| Crystal | System | Theory | ⁶⁹Ga quadrupole coupling constant [MHz] | Voronoi spin population of the atom [electrons] |
|---|---|---|---|---|
| gallium(III) nitride | Mn(Ga)–Liᵢ, charge +1, spin 2, about C1 symmetry, nucleus: Ga with 4 N at 1.88 to 2.00 Å and 1 Li at 2.33 Å, 3.39 Å from the atom with the most spin | DD-PBE0 on HSE06 geometries | -25.0 | 0.014 |
| beta-gallium(III) oxide | C(O)–Ca(Ga), charge 0, spin 1/2, on the O site with 3 Ga at a mean 1.91 Å and the Ga site with 6 O at a mean 2.00 Å, about C1 symmetry, nucleus: Ga with 6 O at 1.90 to 2.08 Å, 4.45 Å from the atom with the most spin | PBEsol on HSE06 geometries | -10.6 | 0.003 |